Calculated properties

crystal & space group & case & functional & result \\
\hline
Ba₃Ir(CN)₃ & P6₃/m & temperature: 300 K & DFT (r2SCAN) & lattice contribution to the thermal conductivity with 100 nm grains 1.5 W m-1 K-1; heat-capacity-weighted anharmonic linewidth (% of frequency) 2.0 \\
Lu3Ga5O12 & Ia-3d & at 300 K & DFT (r2SCAN) & lattice contribution to the thermal conductivity with 100 nm grains 2.9 W m-1 K-1; isochoric heat capacity Cv 2.80 MJ/(m³ K); heat-capacity-weighted anharmonic linewidth (% of frequency) 2.0; size of cubic forces relative to harmonic forces in per cent for classical thermal motion 15 \\